First-principles data

Ti4VO8 (space group P1)
functional: r2SCAN+U
shear modulus: 75 GPa
Young's modulus: 183 GPa

La3Sb2Te3 (space group P63/mcm)
functional: PBEsol
shear modulus: 20 GPa
Young's modulus: 53 GPa

GdZr7O15F (space group P1)
functional: r²SCAN
shear modulus: 86 GPa
Young's modulus: 220 GPa

CoNiPt2 (space group P4/mmm)
functional: r²SCAN
shear modulus: 108 GPa
Young's modulus: 279 GPa